Simulation summary

Calculations on a single Nb adatom on two layers of pseudomorphic Nb on Ta(110) with r2SCAN+rVV10 (remark: functionals disagree on its spin; the added element's arrangement is assumed) yield a closest Nb separation at the energetically most favourable adsorption site of 2.53 Å, an elevation above the unadsorbed surface's outermost atom at the energetically lowest site of 1.80 Å, a net Bader charge at the lowest-energy adsorption site of -0.10 e and a magnitude of the adatom's Hirshfeld magnetic moment (spin only) at the lowest-energy site of 1.13 μB.
With r2SCAN+rVV10, we obtain for a single Ru atom adsorbed on a pseudomorphic Nb bilayer on Mo(110) (remark: the added element's arrangement is assumed) a shortest adatom–Nb bond length at the saddle point of the hop with the lowest activation energy of 2.35 Å, a perpendicular height at the transition state for the most favourable hop, referenced to the clean surface's highest atom of 1.77 Å, a Bader charge at the saddle point of the lowest-barrier hop of -0.84 e and a size of the adatom's Hirshfeld spin moment at the activated state of the easiest hop of 0.00 μB.